Computed values

With HSE06 hybrid DFT, we obtain for gold at a substitutional site complexed with indium at a substitutional site in diamond cubic silicon in Fd3̄m (charge +1, spin 1/2, about Cs symmetry) a spin population summed over all Au atoms of 0.14 electrons, a spin population summed over all In atoms of 0.01 electrons and a spin population summed over all Si atoms of 0.85 electrons.